Computed values

Formula  Symmetry  Case  Method  Shear modulus [GPa]  Young's modulus [GPa]
DyIrCuGe2  P4/nmm  -  GGA-PBE  33  91
FeBe$_5$  P$\bar{3}$m1  -  r²SCAN  138  308
GdMoB$_3$  P2$_1$/m  -  GGA-PBE  145.9  349
CsPb$_2$ScO$_6$  P$\bar{3}$1m  -  r²SCAN+rVV10  20  52
PdF$_4$  Cmmm  -  r²SCAN+rVV10  26  66
RbB$_2$O$_3$F  P3  -  r²SCAN  31  77
MoH  P6$_3$/mmc  -  GGA-PBE  149  375
PtBe  P63/mmc  -  r²SCAN  76  202
CsSi$_2$O$_3$N  Imma  -  r²SCAN+rVV10  44  112
Li$_2$ZnO$_2$  R$\bar{3}$m  -  r²SCAN  16  43
LaMo$_4$N$_5$  P4/mmm  nonmagnetic calculation  r²SCAN  168  411
KNa$_2$Sb  Fm$\bar{3}$m  -  r²SCAN  15.2  37